At the DFT (r2SCAN) level, CuSnAs2 (Pmn21) shows an average volume of copper atoms by Bader partitioning of 15.7 Å³, an average volume of tin atoms by Bader partitioning of 25.0 Å³ and an average volume of arsenic atoms by Bader partitioning of 27.1 Å³.
According to DFT (r2SCAN), SrPt2InGe (P4/nmm) has an average volume of strontium atoms by Bader partitioning of 18.1 Å³, an average volume of platinum atoms by Bader partitioning of 25.8 Å³, an average volume of indium atoms by Bader partitioning of 20.3 Å³ and an average volume of germanium atoms by Bader partitioning of 16.1 Å³.
At the DFT (r2SCAN) level, ScNi5Zn7 (Imm2) shows an average volume of scandium atoms by Bader partitioning of 11.3 Å³, an average volume of nickel atoms by Bader partitioning of 12.9 Å³ and an average volume of zinc atoms by Bader partitioning of 13.4 Å³.
According to r2SCAN+rVV10, Ni2SbSe2 (P63/mmc) has an average volume of nickel atoms by Bader partitioning of 11.8 Å³, an average volume of antimony atoms by Bader partitioning of 19.0 Å³ and an average volume of selenium atoms by Bader partitioning of 23.8 Å³.
At the DFT (r2SCAN) level, MgCo6As3P (Amm2) shows an average volume of magnesium atoms by Bader partitioning of 5.5 Å³, an average volume of cobalt atoms by Bader partitioning of 11.1 Å³, an average volume of arsenic atoms by Bader partitioning of 16.5 Å³ and an average volume of phosphorus atoms by Bader partitioning of 15.3 Å³.
At the DFT (r2SCAN) level, Fe2Al3 (I4/mmm) shows an average volume of iron atoms by Bader partitioning of 20.1 Å³ and an average volume of aluminum atoms by Bader partitioning of 7.3 Å³.
According to DFT (r2SCAN), LaRh6As4 (P-6m2) has an average volume of lanthanum atoms by Bader partitioning of 19.3 Å³, an average volume of rhodium atoms by Bader partitioning of 15.9 Å³ and an average volume of arsenic atoms by Bader partitioning of 15.1 Å³.
At the r2SCAN+U level, Mg2Mo3O8 (P63mc) shows an average volume of magnesium atoms by Bader partitioning of 4.9 Å³, an average volume of molybdenum atoms by Bader partitioning of 9.9 Å³ and an average volume of oxygen atoms by Bader partitioning of 12.9 Å³.
At the r2SCAN+rVV10 level, MgAl2S4 (R-3m) shows an average volume of magnesium atoms by Bader partitioning of 5.4 Å³, an average volume of aluminum atoms by Bader partitioning of 5.4 Å³ and an average volume of sulfur atoms by Bader partitioning of 31.9 Å³.
According to DFT (r2SCAN), Ta5GeSi2 (I4/mcm) has an average volume of tantalum atoms by Bader partitioning of 15.5 Å³, an average volume of germanium atoms by Bader partitioning of 18.6 Å³ and an average volume of silicon atoms by Bader partitioning of 15.9 Å³.
At the DFT (r2SCAN) level, AgAu4Bi (P6/mmm) shows an average volume of silver atoms by Bader partitioning of 16.9 Å³, an average volume of gold atoms by Bader partitioning of 20.2 Å³ and an average volume of bismuth atoms by Bader partitioning of 21.1 Å³.
At the r2SCAN+rVV10 level, Sr12As6N (R-3) shows an average volume of strontium atoms by Bader partitioning of 24.1 Å³, an average volume of arsenic atoms by Bader partitioning of 50.6 Å³ and an average volume of nitrogen atoms by Bader partitioning of 37.5 Å³.